Simulation summary

Mg-doped polar orthorhombic HfO2 (Pca2₁) with Mg on 3.12% of cation sites and charge-compensating vacancies on 1.56% of O sites, (001) film, -2% biaxial strain, one Hf31MgO63 SQS
functional: r2SCAN+rVV10
mean Bader charge of Mg: 1.76 e
mean Bader charge of Hf: 2.72 e
mean Bader charge of O: -1.37 e

Mg-doped polar orthorhombic ZrO2 (Pca2₁) with Mg on 3.12% of cation sites and charge-compensating vacancies on 1.56% of O sites, (111) film, -2% biaxial strain, one Zr31MgO63 SQS
functional: r2SCAN+rVV10
mean Bader charge of Mg: 1.77 e
mean Bader charge of Zr: 2.68 e
mean Bader charge of O: -1.35 e